Simulation summary

| crystal | symmetry | case | theory | remark | result | experiment |
|---|---|---|---|---|---|---|
| ordered W$_{0.5}$Mo$_{0.5}$S$_{1.5}$Se$_{0.5}$ | - | nanosheet, uniaxial strain ε$_{yy}$ = +1.6%, y in-plane and ⊥ shortest lattice vector | PET-OMAD-S (machine-learned potential) | - | energy relative to the unstrained structure 2.708 meV/atom; uniaxial stress (tension positive) 1.850 N/m | - |
| zinc-blende CdSe | F-43m | - | DFT-r2SCAN | without LO-TO splitting | top zone-centre optical mode 163 1/cm | zone-centre TO phonon = 169 cm⁻¹ (zincblende, 300 K) |
| KAgGeS$_3$ | P2$_1$ | - | PET-MAD-S 1.6 (machine-learned potential) | - | V/N 25.5 A^3/atom | - |
| CrTi2HfN4 | P2/m | +1.6% biaxial strain in the (001) plane | DFT-PBEsol | - | magnetic moment per atom 0.19 μB/atom | - |